Formula	System	Theory	Remark	Result
gaseous MoBr(CO)2	name: bromodicarbonylmolybdenum	PBE0-D3(BJ)//ωB97X-D3(BJ)	not checked against measurements	VDE of the anion 2.86 eV
gaseous SiH2Cl2	name: dichlorosilane (DCS)	ωB97M-V//ωB97X-D3(BJ)	not checked against measurements	VDE of the anion 2.47 eV
gaseous acnac	name: the neutral radical of the 4-methylamino-3-penten-2-onato ligand	B2GP-PLYP-D3(BJ)//ωB97X-D3(BJ)	not checked against measurements; spin-contaminated	VDE of the anion 2.70 eV
gaseous CH2Cl2	name: dichloromethane	ωB97M-V//ωB97X-D3(BJ)	not checked against measurements; spin-contaminated	vertical detachment energy of the anion (weakly bound fragments) 3.98 eV
gaseous HfCl(OMe)	name: chloro(methoxo)hafnium	CCSD(T)//ωB97X-D3(BJ)	not checked against measurements	VDE of the anion 0.80 eV
gaseous NiBr	name: nickel monobromide	CCSD(T)//ωB97X-D3(BJ)	not checked against measurements; a ground state's spin is unsure; not a one-electron transition, so may not be a spectrum's first strong band	VDE of the anion 1.53 eV
gaseous CrO(OH)	name: hydroxooxochromium	B2GP-PLYP-D3(BJ)//ωB97X-D3(BJ)	not checked against measurements; the double hybrid and the other functionals disagree; spin-contaminated	VDE of the anion 2.23 eV
gaseous CoO	name: cobalt monoxide	PBE0-D3(BJ)//ωB97X-D3(BJ)	not checked against measurements; the double hybrid and the other functionals disagree; a ground state's spin is unsure	VDE of the anion 1.64 eV
gaseous W(OH)2	name: dihydroxotungsten	PBE0-D3(BJ)//ωB97X-D3(BJ)	not checked against measurements	VDE of the anion 1.10 eV
gaseous SnMe2I2	name: diiododimethyltin	B2GP-PLYP-D3(BJ)//ωB97X-D3(BJ)	not checked against measurements; probably a little low, as the bonds to iodine come out too short	VDE of the anion 2.58 eV
gaseous CoCp2	name: bis(cyclopentadienyl)cobalt	ωB97M-V//ωB97X-D3(BJ)	not checked against measurements	VDE of the anion 0.86 eV
gaseous Ir(acac)	name: (acetylacetonato)iridium	PBE0-D3(BJ)//ωB97X-D3(BJ)	not checked against measurements; a ground state's spin is unsure; not a one-electron transition, so may not be a spectrum's first strong band	VDE of the anion 1.36 eV
gaseous RuEt	name: ethylruthenium	PBE0-D3(BJ)//ωB97X-D3(BJ)	not checked against measurements	VDE of the anion 0.60 eV
gaseous SiH2=NH	name: silanimine	PBE0-D3(BJ)//ωB97X-D3(BJ)	not checked against measurements	VDE of the anion 1.23 eV
gaseous CH2I2	name: diiodomethane	B2GP-PLYP-D3(BJ)//ωB97X-D3(BJ)	not checked against measurements; not a one-electron transition, so may not be a spectrum's first strong band	vertical detachment energy of the anion (weakly bound fragments) 3.21 eV
gaseous Me2S2	name: dimethyl disulfide	CCSD(T)//ωB97X-D3(BJ)	not checked against measurements; spin-contaminated	VDE of the anion 1.66 eV
gaseous HfMeF	name: fluoro(methyl)hafnium	ωB97M-V//ωB97X-D3(BJ)	not checked against measurements	VDE of the anion 0.62 eV
gaseous Fe(CO)4(OH2)	name: aquatetracarbonyliron	B2GP-PLYP-D3(BJ)//ωB97X-D3(BJ)	not checked against measurements; spin-contaminated	vertical detachment energy of the anion (weakly bound fragments) 2.78 eV
gaseous LaCp2	name: bis(cyclopentadienyl)lanthanum	B2GP-PLYP-D3(BJ)//ωB97X-D3(BJ)	not checked against measurements; a ground state's spin is unsure; not a one-electron transition, so may not be a spectrum's first strong band	VDE of the anion 0.42 eV
gaseous RhI	name: rhodium monoiodide	B2GP-PLYP-D3(BJ)//ωB97X-D3(BJ)	not checked against measurements; probably a little low, as the bonds to iodine come out too short	VDE of the anion 1.67 eV
gaseous SiH2(C2H4)	name: (ethylene)dihydridosilicon	ωB97M-V//ωB97X-D3(BJ)	not checked against measurements; spin-contaminated; the ion is at best metastable	VDE of the rearranged anion 1.32 eV
gaseous HfCpBr	name: bromo(cyclopentadienyl)hafnium	ωB97M-V//ωB97X-D3(BJ)	not checked against measurements; spin-contaminated	VDE of the anion 0.69 eV
gaseous SiFCl3	name: trichlorofluorosilane	ωB97M-V//ωB97X-D3(BJ)	not checked against measurements	VDE of the anion 2.75 eV
gaseous NiF3	name: nickel trifluoride	B2GP-PLYP-D3(BJ)//ωB97X-D3(BJ)	not checked against measurements	VDE of the anion 5.62 eV
gaseous AlH3(OMe2)	name: (dimethyl ether)trihydridoaluminium	PBE0-D3(BJ)//ωB97X-D3(BJ)	not checked against measurements; the ion is at best metastable	vertical detachment energy of the anion (weakly bound fragments) 1.26 eV
gaseous OsI4	name: osmium tetraiodide	B2GP-PLYP-D3(BJ)//ωB97X-D3(BJ)	not checked against measurements; probably a little low, as the bonds to iodine come out too short	VDE of the anion 3.76 eV
gaseous ZnMeI	name: iodo(methyl)zinc	B2GP-PLYP-D3(BJ)//ωB97X-D3(BJ)	not checked against measurements; probably a little low, as the bonds to iodine come out too short	VDE of the anion 1.35 eV
gaseous TaMe2	name: dimethyltantalum	ωB97M-V//ωB97X-D3(BJ)	not checked against measurements; a ground state's spin is unsure; spin-contaminated	VDE of the anion 0.56 eV
gaseous AlF3(PMe3)	name: trifluoro(trimethylphosphine)aluminium	ωB97M-V//ωB97X-D3(BJ)	not checked against measurements; the ion is at best metastable	vertical detachment energy of the anion (weakly bound fragments) 2.30 eV
gaseous CH2NHMe	name: methylaminomethyl radical	PBE0-D3(BJ)//ωB97X-D3(BJ)	not checked against measurements; more diffuse functions might bind the anion more; the ion is at best metastable	VDE of the anion -0.06 eV
gaseous AsS	name: arsenic monosulfide	B2GP-PLYP-D3(BJ)//ωB97X-D3(BJ)	not checked against measurements; spin-contaminated	VDE of the anion 1.79 eV
gaseous C2H5	name: ethyl radical	r2SCAN-D4//ωB97X-D3(BJ)	not checked against measurements; more diffuse functions might bind the anion more; the ion is at best metastable	VDE of the anion -0.03 eV